DFT results

Calculations on a disordered solid solution of ScGdO3 (space group Ia-3) with r2SCAN yield a mean magnitude of ms(Gd) inside atomic spheres of 6.83 Bohr magnetons.
Calculations on a random alloy of Mg0.75Mn0.25V2O4 (space group I41/a) with r2SCAN+U yield a mean magnitude of ms(Mn) inside atomic spheres of 4.00 Bohr magnetons and a mean magnitude of ms(V) inside atomic spheres of 1.51 Bohr magnetons.
With r2SCAN+U, we obtain for a disordered solid solution of Mn0.25Fe0.75SiO3 (space group P21/c) a mean magnitude of ms(Fe) inside atomic spheres of 3.43 Bohr magnetons and a mean magnitude of ms(Mn) inside atomic spheres of 4.18 Bohr magnetons.
With r2SCAN+rVV10, we obtain for a random alloy of Pb0.75Mn0.25Se (space group Fm-3m) a mean magnitude of ms(Mn) inside atomic spheres of 4.44 Bohr magnetons.
Calculations on a random alloy of MnPd0.5Ni0.5 (space group P4/mmm) with r2SCAN yield a mean magnitude of ms(Mn) inside atomic spheres of 3.87 Bohr magnetons.
Calculations on a random alloy of Hf0.625V0.375O2 (space group P21/c) with r2SCAN yield a mean magnitude of ms(V) inside atomic spheres of 0.79 Bohr magnetons.
Calculations on a disordered solid solution of Gd3Bi0.75Sb0.25O3 (space group C2/m) with r2SCAN yield a mean magnitude of ms(Gd) inside atomic spheres of 6.84 Bohr magnetons.
Calculations on a disordered solid solution of ZnVCrO4 (space group I41/a) with r2SCAN+U yield a mean magnitude of ms(Cr) inside atomic spheres of 2.42 Bohr magnetons and a mean magnitude of ms(V) inside atomic spheres of 1.51 Bohr magnetons.
With r2SCAN, we obtain for a disordered solid solution of Ti1.5Cr0.5GeC (space group P63/mmc) a mean magnitude of ms(Cr) inside atomic spheres of 1.83 Bohr magnetons and a mean magnitude of ms(Ti) inside atomic spheres of 0.05 Bohr magnetons.
With r2SCAN, we obtain for a disordered solid solution of CoRuMnSn (space group Fm-3m) a mean magnitude of ms(Co) inside atomic spheres of 1.26 Bohr magnetons, a mean magnitude of ms(Ru) inside atomic spheres of 0.23 Bohr magnetons and a mean magnitude of ms(Mn) inside atomic spheres of 3.49 Bohr magnetons.
With r2SCAN, we obtain for a disordered solid solution of La1.5Gd0.5O3 (space group Ia-3) a mean magnitude of ms(Gd) inside atomic spheres of 6.86 Bohr magnetons.
Calculations on a random alloy of BaCr0.75Co0.25P2O7 (space group P-1) with r2SCAN+U yield a mean magnitude of ms(Co) inside atomic spheres of 2.60 Bohr magnetons and a mean magnitude of ms(Cr) inside atomic spheres of 3.12 Bohr magnetons.
With r2SCAN, we obtain for a random alloy of Gd1.25La0.75CuO4 (space group I4/mmm) a mean magnitude of ms(Gd) inside atomic spheres of 6.84 Bohr magnetons and a mean magnitude of ms(Cu) inside atomic spheres of 0.48 Bohr magnetons.
With r2SCAN, we obtain for a random alloy of Cr0.25Zr0.75N (space group Fm-3m) a mean magnitude of ms(Cr) inside atomic spheres of 2.51 Bohr magnetons.
With r2SCAN+U, we obtain for a disordered solid solution of GdTi0.375Al0.625O3 (space group Pnma) a mean magnitude of ms(Gd) inside atomic spheres of 6.85 Bohr magnetons and a mean magnitude of ms(Ti) inside atomic spheres of 0.64 Bohr magnetons.
With r2SCAN+rVV10, we obtain for a random alloy of Pb0.25Mn0.75Se (space group Fm-3m) a mean magnitude of ms(Mn) inside atomic spheres of 4.38 Bohr magnetons.
With r2SCAN, we obtain for a disordered solid solution of Co0.5Ir0.5Al (space group Pm-3m) a mean magnitude of ms(Co) inside atomic spheres of 0.78 Bohr magnetons.
With r2SCAN, we obtain for a disordered solid solution of Ti0.25Hf0.75CuSn (space group P63mc) a mean magnitude of ms(Ti) inside atomic spheres of 0.21 Bohr magnetons.
With r2SCAN, we obtain for a disordered solid solution of Cu2Hg0.75Co0.25GeS4 (space group I-42m) a mean magnitude of ms(Co) inside atomic spheres of 2.28 Bohr magnetons.
Calculations on a random alloy of Ni0.75Co0.25Ta2O6 (space group P42/mnm) with r2SCAN+U yield a mean magnitude of ms(Ni) inside atomic spheres of 1.71 Bohr magnetons and a mean magnitude of ms(Co) inside atomic spheres of 2.62 Bohr magnetons.
With r2SCAN, we obtain for a disordered solid solution of Ta1.25V3.75Ge3 (space group I4/mcm) a mean magnitude of ms(Ta) inside atomic spheres of 0.09 Bohr magnetons and a mean magnitude of ms(V) inside atomic spheres of 0.83 Bohr magnetons.
Calculations on a disordered solid solution of V0.75La0.25Pd3 (space group Pm-3m) with r2SCAN yield a mean magnitude of ms(V) inside atomic spheres of 1.91 Bohr magnetons.
Calculations on a random alloy of V5S2Se2 (space group I4/m) with r2SCAN (remark: The cell didn't keep the structure that is given, since the atoms of one kind of site moved 0.16 Å together, so its values are those of a distorted form) yield a mean magnitude of ms(V) inside atomic spheres of 1.84 Bohr magnetons.
Calculations on a disordered solid solution of Gd0.25Y1.75WO6 (space group P212121) with r2SCAN yield a mean magnitude of ms(Gd) inside atomic spheres of 6.85 Bohr magnetons.